crystal  symmetry  system  observed  functional  result
β-plumbic oxide  -  -  formation enthalpy -66.3 kcal/mol (298 K)  MS1  formation energy -0.83 eV per atom
RbKAuP  P21/m  -  -  SevenNet-l3i5 (machine-learned potential)  formation energy -0.50 eV per atom
Na2ScTiO4  P2/m  +2.4% biaxial strain in the (001) plane  -  TASK  net magnetization 0.12 μ_B/atom
AsSbZn  P3m1  -4.5% equibiaxial strain in (0001), other strain components zero  -  PET-OMAD-S (machine-learned potential)  ΔE vs. the undeformed cell 43.38 meV per atom; avg. in-plane stress (+ = tension) -8.243 GPa